First-principles data

Within r2SCAN meta-GGA, a F–vacancy defect pair (FO–VSi) in α-quartz silica (space group No. 154) (charge -2, C1 symmetry, atom: the defect's F, with 1 Si as neighbours) is found to have a single-atom (Einstein) wavenumber (stiffest axis, with all other atoms held) of 750 cm-1, a single-atom (Einstein) wavenumber (middle axis, with all other atoms held) of 226 cm-1 and a single-atom (Einstein) wavenumber (softest axis, with all other atoms held) of 221 cm-1.

An In–Si defect pair (In_Si–Siᵢ) in silicon (Si) (charge +1, C3v symmetry, atom: the defect's Si, with 1 In and 9 Si as neighbours) was studied in RPBE at r2SCAN's lattice, where its single-atom (Einstein) wavenumber (stiffest axis, with all other atoms held, 64-site cell, one k-point) equals 299 cm-1.

A C–O defect pair (Cᵢ–Oᵢ) in 4H-silicon carbide (4H polytype, charge 0, C1 symmetry, atom: the defect's C, with 2 C and 2 Si as neighbours) was studied in r2SCAN meta-GGA, where its single-atom (Einstein) wavenumber (stiffest axis, with all other atoms held) equals 1098 cm-1, its single-atom (Einstein) wavenumber (middle axis, with all other atoms held) equals 840 cm-1 and its single-atom (Einstein) wavenumber (softest axis, with all other atoms held) equals 553 cm-1.